{"formula": "AlIr2O6", "sg": "Pbcn", "xc": "DFT-r2SCAN", "ΔEf [eV/atom]": -1.5}
{"formula": "hexagonal Sr₂CuSiH", "sg": "P6₃/mmc", "xc": "r²SCAN+rVV10", "ΔEf [eV/atom]": -0.4}
{"formula": "orthorhombic BaAg₂SiSe₄", "sg": "Ama2", "xc": "r²SCAN+rVV10", "ΔEf [eV/atom]": -0.9}
{"formula": "monoclinic LiMg₃InO₅ (lithium magnesium indium oxide)", "sg": "Cm", "xc": "r²SCAN+rVV10", "ΔEf [eV/atom]": -2.6}
{"formula": "(H3O)NO3", "sg": "R3", "xc": "r²SCAN+rVV10", "ΔEf [eV/atom]": -0.7}
{"formula": "Ta2SiTe4", "sg": "P21/c", "xc": "r²SCAN+rVV10", "ΔEf [eV/atom]": -0.4}
{"formula": "orthorhombic Tl₂PbTiO₄ (thallium lead titanium oxide)", "sg": "Pmn2₁", "xc": "DFT-HSE06", "ΔEf [eV/atom]": -1.6}
{"formula": "cubic Co-Rh-Ga compound CoRhGa₂", "sg": "Fm-3m", "case": "spin polarization neglected", "xc": "DFT-r2SCAN", "ΔEf [eV/atom]": -0.4}